Computed values

compound; system; method; remark; adsorption energy penalty vs. the clean surface (positive = weaker binding) [eV]
Si2Cl6 adsorbed on Si-terminated tetragonal MoSi2(112) precovered with 3.0 (Cp) per nm²; in-plane cell area 1.65 nm²; r2SCAN+rVV10//rev-vdW-DF2; "the same calculation in rev-vdW-DF2 missed its lab check on clean surfaces; the search may have missed a lower arrangement of the layer; the clean surface's cell may differ in width"; -0.03
CH3 on NiAl(110) (Al/Ni termination) precovered by 1-dimethylamino-2-propoxide at 2.4 per nm²; 1.64 nm² cell, dmap: 1-dimethylamino-2-propoxide; rev-vdW-DF2; "this method missed its lab check on clean surfaces; the layer rearranges into a lower form than its reference; the clean surface's cell may differ in width"; 0.14
TiCl4 adsorbed on an aluminum-terminated Al3Ti(110) slab precovered with 17.1 hydrogen atoms per nm²; in-plane cell area 1.4 nm²; optB88-vdW//rev-vdW-DF2; "the same calculation in rev-vdW-DF2 missed its lab check on clean surfaces; an adsorbed state may be short-lived; the search may have missed a lower arrangement of the layer; it binds differently on the clean surface"; 0.93
adsorbed NH2 on Ir(111) (cyclopentadienyl precoverage 1.9 nm⁻²); in-plane cell area 1.61 nm²; optB88-vdW//rev-vdW-DF2; "the same calculation in rev-vdW-DF2 missed its lab check on clean surfaces; the layer rearranges into a lower form than its reference; the clean surface's cell may differ in width"; 0.28
NH2NH adsorbed on Mo(110) precovered with 1.1 C6H6 per nm²; 1.75 nm² cell; RPBE//rev-vdW-DF2; "the same calculation in rev-vdW-DF2 missed its lab check on clean surfaces; the clean surface's cell may differ in width"; 0.14
adsorbed SiH3N(CH3)2 on the Co/Si-terminated (100) surface of CoSi at a cyclopentadienyl precoverage of 1.9 nm⁻²; in-plane cell area 1.56 nm²; rev-vdW-DF2; "this method missed its lab check on clean surfaces; it may split as it lands; an adsorbed state may be short-lived; the clean surface's cell may differ in width"; 0.17
AlH(CH3) on Al/Ir-terminated IrAl(110) at an initial Al adatom coverage of 3.9 × 10¹⁴ cm⁻²; in-plane cell area 1.02 nm²; optB88-vdW//rev-vdW-DF2; "the same calculation in rev-vdW-DF2 missed its lab check on clean surfaces; an adsorbed state may be short-lived; a bond is so stretched that an adsorbate may be little more than its pieces; the clean surface was searched harder than the layer"; 1.02
Si3H8 adsorbed on Si-terminated IrSi(011) (axes b < a < c) with 7.6 Si per nm² adsorbed beforehand; in-plane cell area 1.57 nm²; rev-vdW-DF2; "this method missed its lab check on clean surfaces; an adsorbed state may be short-lived; it may split as it lands; it binds differently on the clean surface"; 0.00
adsorbed CH3CH2OH on Rh(111) (cyclopentadienyl precoverage 1.9 nm⁻²); in-plane cell area 1.57 nm²; rev-vdW-DF2; "this method missed its lab check on clean surfaces; the clean surface's cell may differ in width; it binds differently on the clean surface"; 0.13
SiHI2 adsorbed on Si-terminated tetragonal WSi2(112) precovered with 4.8 CH3 per nm²; 1.24 nm² cell; RPBE//rev-vdW-DF2; "the same calculation in rev-vdW-DF2 missed its lab check on clean surfaces; the surface itself rearranges; the layer rearranges into a higher form than its reference, and a lower one may exist; an adsorbed state may be short-lived"; 2.17
COOH/Ru(10-15) with 1.8 preadsorbed C6H5C2H5 per nm²; 1.69 nm² cell, PhEt: ethylbenzene; optB88-vdW//rev-vdW-DF2; "the same calculation in rev-vdW-DF2 missed its lab check on clean surfaces; the clean surface's cell may differ in width"; -0.06
Co(Me-amd)2 adsorbed on Si-terminated CoSi2(111) precovered with 8.1 Cl per nm²; 1.49 nm² cell, Me-amd: N,N'-dimethylacetamidinate; rev-vdW-DF2; "this method missed its lab check on clean surfaces; the surface itself rearranges; includes a transfer of charge that depends on the cell, and is probably overstated; it binds differently on the clean surface"; 2.34
H2 adsorbed on Si-terminated PtSi(011) (axes b < a < c) precovered with 5.1 H per nm²; 1.58 nm² cell; RPBE//rev-vdW-DF2; "the same calculation in rev-vdW-DF2 missed its lab check on clean surfaces; an adsorbed state may be short-lived"; 0.01
SiH2Cl2 adsorbed on Si-terminated MnP-type RhSi(011) (axes b < a < c) precovered with 4.4 PF3 per nm²; in-plane cell area 1.58 nm²; rev-vdW-DF2; "this method missed its lab check on clean surfaces; an adsorbed state may be short-lived"; 0.16
Al(CH3)2 adsorbed on an aluminum-terminated RuAl(100) slab precovered with 14.9 fluorine atoms per nm²; in-plane cell area 1.07 nm²; r2SCAN+rVV10//rev-vdW-DF2; "the same calculation in rev-vdW-DF2 missed its lab check on clean surfaces; the surface itself rearranges; it binds differently on the clean surface"; -1.95
Si3H8 adsorbed on Si-terminated C54-TiSi2(111) precovered with 13.2 F per nm²; 1.36 nm² cell; RPBE//rev-vdW-DF2; "the same calculation in rev-vdW-DF2 missed its lab check on clean surfaces; the surface itself rearranges; the layer rearranges into a lower form than its reference; it may split as it lands; an adsorbed state may be short-lived; the layer has a lower arrangement that the search missed; the search may have missed a lower arrangement of the layer; may include a further rebuilding of the surface; the layer is metastable; it binds differently on the clean surface"; -0.17
Ni(CH2CHCH2)Cp adsorbed on Ni-terminated δ-Ni2Si(100) (axes b < a < c) precovered with 4.8 I per nm²; 1.05 nm² cell; rev-vdW-DF2; "this method missed its lab check on clean surfaces; it binds differently on the clean surface"; 2.42
SiH3N(CH3)2 adsorbed on Si-terminated Mo3Si(110) precovered with 5.9 I per nm²; 1.35 nm² cell; rev-vdW-DF2; "this method missed its lab check on clean surfaces; it binds differently on the clean surface"; 1.88
SiH4(ads) on NbSi2(10-12) (Si-term., 7.8 CH3/nm² preadsorbed); in-plane cell area 1.53 nm²; r2SCAN+rVV10//rev-vdW-DF2; "the same calculation in rev-vdW-DF2 missed its lab check on clean surfaces; the surface itself rearranges; the layer rearranges into a higher form than its reference, and a lower one may exist; an adsorbed state may be short-lived; may include a further rebuilding of the surface"; 0.63